| Formula | Space group | System | Method | Remark | Result |
|---|---|---|---|---|---|
| GeIr | P63/mmc | - | revTPSS | - | DOS within ~0.4 eV of E_F 0.345 states/eV per atom |
| BiCo2In2Ni2Sb | Pm | superlattice with 1/1 periodicity | PBEsol | - | DOS within ~0.4 eV of E_F 0.753 states/eV per atom |
| BaAg2ZnSi | Imm2 | - | PBEsol | - | DOS within ~0.4 eV of E_F 0.360 states/eV per atom |
| MnRh2Y2 | Immm | - | PBEsol | - | DOS within ~0.4 eV of E_F 0.830 states/eV per atom; spin polarisation of the electronic states near the Fermi level -23.32 %; highest spin magnetic moment among all atomic sites 3.398 Bohr magnetons |
| C2NbSc | P63/mmc | - | PBEsol | - | DOS within ~0.4 eV of E_F 0.258 states/eV per atom |
| 3R-NbS2 | R3m | - | r²SCAN+rVV10 | - | DOS within ~0.4 eV of E_F 0.693 states/eV per atom |
| CsGaKPb2Tl | Pmm2 | superlattice with 1/1 periodicity | r²SCAN+D3(BJ) | - | DOS within ~0.4 eV of E_F 0.317 states/eV per atom |
| CaGeNiPdSi | Pma2 | superlattice with 2/2 periodicity | r²SCAN | - | DOS within ~0.4 eV of E_F 0.482 states/eV per atom |
| PtAuAl | Cmmm | 1 + 1 superlattice | vdW-DF-cx | - | DOS within ~0.4 eV of E_F 0.306 states/eV per atom |
| AgBaBiPdSb | P4/nmm | superlattice with 1/1 periodicity | LDA | - | DOS within ~0.4 eV of E_F 0.385 states/eV per atom |
| AsHf2 | I4/mmm | - | r²SCAN | - | DOS within ~0.4 eV of E_F 0.495 states/eV per atom |
| Ru2Si | Pnma | - | r²SCAN+D3(BJ) | - | DOS within ~0.4 eV of E_F 0.732 states/eV per atom |
| Ir3Nb | P63/mmc | - | HSE06 | - | DOS within ~0.4 eV of E_F 0.274 states/eV per atom |
| Cr4AsP | P4/mmm | 1 + 1 superlattice | LDA | not the ground state | DOS within ~0.4 eV of E_F 1.413 states/eV per atom; spin polarisation of the electronic states near the Fermi level 25.18 %; highest spin magnetic moment among all atomic sites 1.284 Bohr magnetons; magneto-crystalline anisotropy energy per atom (positive values indicate an easy axis) -0.004 meV/atom; magneto-crystalline anisotropy energy (MAE) per volume (positive values favour an easy axis) -0.051 MJ/m³; orbital part of the moment on the most strongly magnetic element 0.002 Bohr magnetons |
| ZrPt | Cmcm | - | LDA | - | DOS within ~0.4 eV of E_F 0.535 states/eV per atom |
| Pb2Pd2SSe | P21 | superlattice with 4/4 periodicity | PBEsol | - | DOS within ~0.4 eV of E_F 0.310 states/eV per atom |
| Cu3Au-type Ni3Sn | - | - | MS2 | - | DOS within ~0.4 eV of E_F 0.732 states/eV per atom |
| MoPd2 | I4/mmm | - | optB88-vdW | - | DOS within ~0.4 eV of E_F 0.777 states/eV per atom |
| Ta3Te | Pm-3n | - | SCAN | - | DOS within ~0.4 eV of E_F 0.477 states/eV per atom |
| CoFeP2Sr | I-4m2 | - | HSE06 | - | DOS within ~0.4 eV of E_F 0.265 states/eV per atom; ω_max(Γ) of the simulation cell 420.9 1/cm |
| nickel digermanide | Pnnm | - | LDA | - | DOS within ~0.4 eV of E_F 0.394 states/eV per atom |
| lutecium | P63/mmc | - | r²SCAN | - | DOS within ~0.4 eV of E_F 1.468 states/eV per atom |
| Co3Ni3Ru2Ta2Ti2 | R3m | superlattice with 2/2 periodicity | PBEsol | - | DOS within ~0.4 eV of E_F 1.320 states/eV per atom |
| Co3Ir4Ni3 | Pmmn | superlattice with 2/2 periodicity | MGGAC | - | DOS within ~0.4 eV of E_F 0.995 states/eV per atom; spin polarisation of the electronic states near the Fermi level -20.13 %; highest spin magnetic moment among all atomic sites 2.077 Bohr magnetons |